{"formula": "interstitial H in amorphous In-Ga-Zn-O with an In:Ga:Zn atomic ratio of 3:1:2", "case": "realization no. 2 of the 168-atom cell, electron chemical potential at the CBM, atomic reference ½H2", "xc": "DD-PBE0", "remark": "a learned potential made the glass; not checked against measurements; includes a lasting rearrangement of the glass", "ΔEf of OH adjacent to two trapped electrons at its lowest-energy site (q = -1) [eV]": -0.11}
{"formula": "V_O in low-density a-InGaZnO4 (4.75 g/cm³)", "case": "realization no. 4 of the 168-atom cell, electron chemical potential at the CBM, atomic reference ½O2", "xc": "DFT-r2SCAN", "remark": "a learned potential made the glass; not checked against measurements; corrected for the glass's own relaxation", "formation energy of the most favorable site in the 0 charge state [eV]": 2.58}
{"formula": "an O vacancy in amorphous In-Ga-Zn oxide (In:Ga:Zn = 4:2:3)", "case": "168-atom sample no. 2, Fermi level at the conduction band minimum, against ½O2", "xc": "HISS", "remark": "a learned potential made the glass; not checked against measurements", "formation energy of the most favorable site in the +2 charge state [eV]": 2.57, "formation energy of the most favorable site in the 0 charge state [eV]": 2.29}
{"formula": "oxygen vacancy (V_O) in amorphous indium zinc oxide with In:Zn = 5:1", "case": "realization no. 7 of the 174-atom cell, electron chemical potential at the CBM, atomic reference ½O2", "xc": "HISS", "remark": "a learned potential made the glass; not checked against measurements; corrected for the glass's own relaxation", "formation energy of the most favorable site in the +2 charge state [eV]": 1.93}
{"formula": "an O vacancy in amorphous In-Ga-Zn oxide (In:Ga:Zn = 1:1:2)", "case": "162-atom sample no. 6, Fermi level at the conduction band minimum, against ½O2", "xc": "DFT-r2SCAN", "remark": "a learned potential made the glass; not checked against measurements", "formation energy of the most favorable site in the +2 charge state [eV]": 2.36, "formation energy of the most favorable site in the 0 charge state [eV]": 2.90}
{"formula": "interstitial H in amorphous In-Ga-Zn-O with an In:Ga:Zn atomic ratio of 3:2:1", "case": "realization no. 7 of the 174-atom cell, electron chemical potential at the CBM, atomic reference ½H2", "xc": "DFT-HSE06", "remark": "a learned potential made the glass; not checked against measurements", "formation energy of the most favorable site in the +1 charge state [eV]": -1.24, "formation energy at the energetically preferred site for net charge -1, taking only the hydride form for the -1 state [eV]": 1.00, "ΔEf of OH adjacent to two trapped electrons at its lowest-energy site (q = -1) [eV]": 0.05}
{"formula": "interstitial H in amorphous In-Ga-Zn-O with an In:Ga:Zn atomic ratio of 2:1:1", "case": "realization no. 4 of the 171-atom cell, electron chemical potential at the CBM, atomic reference ½H2", "xc": "HSE06 (relaxed in HSE06)", "remark": "a learned potential made the glass; not checked against measurements; includes a lasting rearrangement of the glass", "ΔEf of OH adjacent to two trapped electrons at its lowest-energy site (q = -1) [eV]": -0.06}
{"formula": "V_O defect in amorphous In-Ga-Zn oxide, In/Ga/Zn = 1/2/1", "case": "realization no. 8 of the 171-atom cell, electron chemical potential at the CBM, atomic reference ½O2", "xc": "DFT-HSE06", "remark": "a learned potential made the glass; not checked against measurements", "formation energy of the most favorable site in the 0 charge state [eV]": 2.51}
{"formula": "H interstitial in amorphous In-Ga-O (In:Ga = 1:5)", "case": "realization no. 7 of the 180-atom cell, electron chemical potential at the CBM, atomic reference ½H2", "xc": "DFT-HSE06", "remark": "a learned potential made the glass; not checked against measurements; includes a lasting rearrangement of the glass", "ΔEf of OH adjacent to two trapped electrons at its lowest-energy site (q = -1) [eV]": 0.19}
{"formula": "interstitial H in amorphous In-Zn oxide (In:Zn = 1:5)", "case": "150-atom sample no. 6, Fermi level at the conduction band minimum, against ½H2", "xc": "HSE06 (relaxed in HSE06)", "remark": "a learned potential made the glass; not checked against measurements; includes a lasting rearrangement of the glass", "ΔEf of OH adjacent to two trapped electrons at its lowest-energy site (q = -1) [eV]": 0.48}
{"formula": "oxygen vacancy (V_O) in amorphous indium zinc oxide with In:Zn = 1:3", "case": "realization no. 6 of the 153-atom cell, electron chemical potential at the CBM, atomic reference ½O2", "xc": "HISS", "remark": "a learned potential made the glass; not checked against measurements", "formation energy of the most favorable site in the +2 charge state [eV]": 2.58, "formation energy of the most favorable site in the 0 charge state [eV]": 2.96}
{"formula": "oxygen vacancy (V_O) in amorphous gallium zinc oxide with Ga:Zn = 1:5", "case": "realization no. 7 of the 150-atom cell, electron chemical potential at the CBM, atomic reference ½O2", "xc": "DFT-r2SCAN", "remark": "a learned potential made the glass; not checked against measurements", "formation energy of the most favorable site in the 0 charge state [eV]": 2.85}
{"formula": "an O vacancy in amorphous In-Ga oxide (In:Ga = 2:1)", "case": "180-atom sample no. 5, Fermi level at the conduction band minimum, against ½O2", "xc": "HSE06 (relaxed in HSE06)", "remark": "a learned potential made the glass; not checked against measurements; corrected for the glass's own relaxation", "formation energy of the most favorable site in the +2 charge state [eV]": 1.31}
{"formula": "an O vacancy in amorphous Ga2O3", "case": "180-atom sample no. 7, Fermi level at the conduction band minimum, against ½O2", "xc": "DD-PBE0", "remark": "a learned potential made the glass; not checked against measurements; corrected for the glass's own relaxation", "formation energy of the most favorable site in the 0 charge state [eV]": 2.75}
{"formula": "H interstitial in amorphous Ga-Zn-O (Ga:Zn = 5:1)", "case": "realization no. 1 of the 174-atom cell, electron chemical potential at the CBM, atomic reference ½H2", "xc": "DD-PBE0", "remark": "a learned potential made the glass; not checked against measurements; includes a lasting rearrangement of the glass", "ΔEf of OH adjacent to two trapped electrons at its lowest-energy site (q = -1) [eV]": -0.49}
{"formula": "interstitial H in amorphous In-Ga-Zn-O with an In:Ga:Zn atomic ratio of 5:1:6", "case": "averaged across samples, EF at the CBM, relative to half the H2 energy", "xc": "HSE06 (relaxed in HSE06)", "remark": "a learned potential made the glass; not checked against measurements", "formation energy of the most favorable site in the +1 charge state [eV]": -1.16, "formation energy at the energetically preferred site for net charge -1, taking only the hydride form for the -1 state [eV]": 0.76}
{"formula": "an O vacancy in amorphous Ga-Zn oxide (Ga:Zn = 1:2)", "case": "156-atom sample no. 4, Fermi level at the conduction band minimum, against ½O2", "xc": "HISS", "remark": "a learned potential made the glass; not checked against measurements", "formation energy of the most favorable site in the +2 charge state [eV]": 3.82, "formation energy of the most favorable site in the 0 charge state [eV]": 3.24}
{"formula": "interstitial H in amorphous In-Ga-Zn-O with an In:Ga:Zn atomic ratio of 1:4:1", "case": "realization no. 8 of the 174-atom cell, electron chemical potential at the CBM, atomic reference ½H2", "xc": "HSE06 (relaxed in HSE06)", "remark": "a learned potential made the glass; not checked against measurements; includes a lasting rearrangement of the glass", "ΔEf of OH adjacent to two trapped electrons at its lowest-energy site (q = -1) [eV]": -0.20}
{"formula": "oxygen vacancy (V_O) in amorphous indium gallium oxide with In:Ga = 1:2", "case": "realization no. 1 of the 180-atom cell, electron chemical potential at the CBM, atomic reference ½O2", "xc": "HISS", "remark": "a learned potential made the glass; not checked against measurements", "formation energy of the most favorable site in the 0 charge state [eV]": 2.84}
{"formula": "an O vacancy in amorphous In-Ga-Zn oxide (In:Ga:Zn = 2:3:1)", "case": "174-atom sample no. 4, Fermi level at the conduction band minimum, against ½O2", "xc": "HSE06 (relaxed in HSE06)", "remark": "a learned potential made the glass; not checked against measurements; corrected for the glass's own relaxation", "formation energy of the most favorable site in the +2 charge state [eV]": 2.47}
{"formula": "H interstitial in amorphous In-Ga-O (In:Ga = 1:1)", "case": "realization no. 5 of the 180-atom cell, electron chemical potential at the CBM, atomic reference ½H2", "xc": "DFT-HSE06", "remark": "a learned potential made the glass; not checked against measurements", "formation energy of the most favorable site in the +1 charge state [eV]": -1.12, "formation energy at the energetically preferred site for net charge -1, taking only the hydride form for the -1 state [eV]": 0.85}
{"formula": "V_O defect in amorphous In-Ga-Zn oxide, In/Ga/Zn = 10/1/1", "case": "realization no. 4 of the 177-atom cell, electron chemical potential at the CBM, atomic reference ½O2", "xc": "HSE06 (relaxed in HSE06)", "remark": "a learned potential made the glass; not checked against measurements", "formation energy of the most favorable site in the +2 charge state [eV]": 1.15, "formation energy of the most favorable site in the 0 charge state [eV]": 2.32}
{"formula": "interstitial H in amorphous In-Ga-Zn oxide (In:Ga:Zn = 4:1:1)", "case": "174-atom sample no. 5, Fermi level at the conduction band minimum, against ½H2", "xc": "HSE06 (relaxed in HSE06)", "remark": "a learned potential made the glass; not checked against measurements; includes a lasting rearrangement of the glass", "ΔEf of OH adjacent to two trapped electrons at its lowest-energy site (q = -1) [eV]": 0.31}
{"formula": "V_O defect in amorphous In-Ga-Zn oxide, In/Ga/Zn = 1/3/2", "case": "realization no. 8 of the 168-atom cell, electron chemical potential at the CBM, atomic reference ½O2", "xc": "DFT-HSE06", "remark": "a learned potential made the glass; not checked against measurements", "formation energy of the most favorable site in the +2 charge state [eV]": 2.72, "formation energy of the most favorable site in the 0 charge state [eV]": 2.86}